Within PBEsol, Y3Si5/Si (1/3 B in plane 2, doping 3 × 10²⁰ cm⁻³) is found to have a work of separation of 3.10 J/m² and a Fermi level's depth in the slab's own bands of 0.00 eV. Within PBE, the WC–HfO2–SiO2 trilayer (HfO2 thickness 1.4 nm, SiO2 thickness 0.7 nm, cap-plane Sc count 1, O-plane N count 3) is found to have a work of separation of 6.96 J/m².